Calculated properties

- Sr4OS3 in No. 31: r2SCAN+rVV10 work of adhesion to Ag(111) (r2SCAN+rVV10) 0.81 J/m², r2SCAN+rVV10 interfacial energy with Ag(111) 0.88 J/m², r2SCAN+rVV10 wetting ratio with Ag(111) 0.34